Relaxed structures from a DFT study of the reaction TaF5* + H* → TaF4* + HF* on Si-terminated TaSi2(10-12) precovered with 13.8 H per nm²

They can include metastable forms and reference structures, such as a clean host or a free molecule. Learned potentials proposed many of the starting structures, and made any amorphous part.

A slab (H21Si60Ta27), relaxed in rev-vdW-DF2 with the first 45 atoms held:
108
Lattice="14.3049 0 0 -4.6427 10.6756 0 0 0 25" pbc="T T F"
Si 10.787 1.638 6
Si 6.519 2.264 6.038
Si -0.298 5.197 6
Si 9.74 5.822 6.038
Si 2.923 8.755 6
Si -1.344 9.381 6.038
Si 13.721 0.529 6.488
Si 2.636 4.087 6.488
Si 5.857 7.646 6.488
Ta 8.317 0.564 6.88
Si 4.068 1.101 6.86
Ta 11.538 4.123 6.88
Si 7.289 4.66 6.86
Ta 0.454 7.681 6.88
Si 10.509 8.218 6.86
Ta 0.257 3.004 7.31
Ta 3.478 6.563 7.31
Ta 6.698 10.121 7.31
Ta 1.67 0.107 7.74
Ta 4.891 3.665 7.74
Ta 8.112 7.224 7.74
Si 9.069 3.049 7.759
Si -2.015 6.607 7.759
Si 1.205 10.166 7.759
Si 12.182 1.921 8.132
Si 1.098 5.48 8.132
Si 4.319 9.038 8.132
Si 6.761 2.045 8.581
Si 2.493 2.671 8.62
Si 9.981 5.604 8.581
Si 5.714 6.229 8.62
Si -1.103 9.162 8.581
Si 8.935 9.788 8.62
Si 9.695 0.936 9.069
Si -1.389 4.494 9.069
Si 1.831 8.053 9.069
Si 0.042 1.508 9.442
Si 3.263 5.067 9.442
Si 6.483 8.625 9.442
Ta 4.291 0.971 9.461
Ta 7.512 4.53 9.461
Ta 10.733 8.088 9.461
Ta 10.536 3.411 9.891
Ta -0.548 6.97 9.891
Ta 2.672 10.528 9.891
Ta 11.941 0.513 10.281
Ta 0.848 4.071 10.288
Si 8.281 7.003 10.335
Si -2.799 10.58 10.32
Si 5.033 3.442 10.367
Ta 4.082 7.65 10.357
Si 8.162 2.298 10.712
Si 11.393 5.844 10.681
Si 0.308 9.409 10.724
Si 12.764 3.041 11.134
Si 9.195 9.598 11.137
Si 4.922 10.202 11.135
Si 5.992 6.02 11.166
Si 1.702 6.654 11.221
Si 2.693 2.482 11.346
Si 5.716 1.3 11.621
Si 8.891 4.886 11.703
Si -2.182 8.478 11.651
Ta 0.252 1.374 12.025
Ta 6.77 8.558 11.973
Si 10.32 1.946 12.112
Ta 3.517 4.998 12.079
Si -0.75 5.451 12.087
Si 2.435 9.052 12.068
Ta 3.353 0.188 12.437
Ta 6.537 3.754 12.495
Ta 9.687 7.415 12.504
Si 12.095 0.422 12.882
Ta 7.988 0.833 12.851
Si 1.023 3.796 12.888
Ta 11.154 4.419 12.888
Ta 0.048 7.926 12.886
Si 4.489 7.77 12.998
H 4.562 6.162 13.232
H 4.838 4.391 13.298
H 8.221 8.475 13.295
Si -3.627 9.85 13.259
Si 7.31 6.34 13.432
Si 4.122 2.558 13.485
Si -2.325 6.8 13.526
Si 12.947 2.728 13.551
Si 5.403 10.128 13.819
H 3.004 5.614 13.877
H 5.736 2.756 13.974
Si 8.588 3.15 14.04
H 6.781 4.744 14.022
Si 1.417 5.902 13.953
H 8.931 6.515 14.03
H -2.101 10.184 14.041
Si 0.575 10.324 14.148
H 6.732 0.256 14.265
H 3.757 7.889 14.321
H 10.081 3.852 14.352
H 11.853 5.374 14.443
H 0.963 8.674 14.388
H 8.745 1.5 14.468
H -1.21 7.522 14.461
H 3.571 2.999 14.816
H 6.832 6.691 14.816
H 5.705 9.764 15.254
H 1.418 5.505 15.413
H 8.334 3.487 15.487
H 0.392 10.535 15.628
